Calculations on spinel MgY2Se4 with r²SCAN yield a lowest E_f (antisite pair) of 1.10 eV.
Calculations on the (10-10) surface of C14 ZrAl2 (P63/mmc) with r²SCAN (remark: on (10−10), next to Al and Zr) yield a r2SCAN dissociative adsorption energy of H2 (adjacent fragments) of -0.99 eV.
Calculations on InAlN2 (Pmc21) with HSE yield an atomic volume of 13 Å³/atom.
With r²SCAN, we obtain for PtBi3Ge6O18 (P1) a ΔEf of -1.5 eV per atom.
With r²SCAN, we obtain for a Ti3AsN(131) slab (Cmcm) a WF of 3.8 eV.
Calculations on Sc3Sb2Se (P-3m1) with r2SCAN+rVV10 yield a theoretical density of 5.40 g/cm³, a decomposition energy (negative if stable) of 22 meV/atom, a cohesive energy of the solid of 4.85 eV per atom and a DOS(EF) of 0.32 per eV per atom.
With r2SCAN+rVV10, we obtain for a NaSbTe2(10-14) slab (R-3m) a VBM depth below vacuum of 4.7 eV.
With r2SCAN0, we obtain for Sr23Ca8CuO32 (Pmmm) a ΔEf of -2.9 eV per atom.